First-principles data

Crystal	Symmetry	System	Theory	Remark	Result	measured
Be₂Mg₃O₅	Imm2	-	MACE-MPA-0+D3(BJ) (machine-learned potential)	-	bulk modulus B 122 GPa	-
magnesium metasilicate	-	film with its surfaces parallel to the (100) planes, slab thickness of about 10 Å, indexed in the ordered cell, Si atoms nearest the surface replaced with Sn	revTPSS	-	calculated bandgap 2.51 eV	-
TiWO₅	Pmn2₁	-	MACE-MPA-0 (machine-learned potential)	without LO-TO splitting	highest-frequency Γ mode without LO–TO splitting 880 cm⁻¹	-
Ga₅AlSb₆	Cm	-	PBE	-	average distance from Sb to its 4 nearest neighbors 2.693 Å	-
CoNiSi₄	R3̄m	(112̄0) slab, 5.7 Å thick layer	PBEsol	-	work function Φ 4.94 eV	-
indium oxide	C2/m	(1 1 0) slab, 9.5 Å thick layer	LAK	-	calculated bandgap 1.50 eV	bulk In2O3 (Ia-3): band gap = 2.8 eV (indirect)
In₂Ga₄SeS₅	-	neutral S-site vacancy (V_S) (site 1 of 5) in a sheet, supercell size: 36 atoms	r²SCAN+D3(BJ)-ATM	-	calculated max. energy gap near EF 1.004 eV; calculated energy separation between the highest filled and lowest empty states 1.004 eV	-
HfZr₂N₃	P3̄m1	-	LDA	doubtful: it includes the strain energy of another functional's geometry	enthalpy of formation -2.42 eV per atom	-
Ba₂TaSnO₆	Fm3̄m	-	PW91	-	DOS near EF (about ±0.4 eV) 0.174 states/eV per atom	-
YLuCl₆	C2	two-dimensional (2D) nanosheet, thickness of 3 layers	vdW-DF-cx	-	calculated direct band gap 4.665 eV	-
dizirconium silicide	I4/mcm	(1 0 1) slab, 8.2 Å thick layer	PBEsol	-	work function Φ 3.39 eV	-
Ni2GeSi	P21/m	(010) surface, 3.4 Å film	WC	-	work function Φ 4.52 eV	-
Na₃Cl₂I	P3̄m1	-	PBE	-	lowest ω_opt(Γ) (< 0 if imaginary) 55.66 cm⁻¹; one-third of the trace of the high-frequency dielectric tensor 2.836; n_avg (long-wavelength limit, mean over directions) 1.684; ne − no -0.033	-
MgIn2	C2/m	neutral Mg vacancy, 27-atom cell, In-rich	PBEsol	-	E_f 0.53 eV	-
copper chromium disulfide	R3m	Ni at the Cr position (Ni_Cr), on 1 of 7 sublattice sites	mBJ	doubtful: the moment doesn't fit the electron count, so bands are partly filled on this k-mesh	net spin magnetic moment per cell 19.15 Bohr magnetons; largest local magnetic moment (spin contribution) 2.750 Bohr magnetons	-
lanthanum lutetium oxide	P3m1	-	LAK	doubtful: it includes the strain energy of another functional's geometry	enthalpy of formation -3.82 eV per atom	-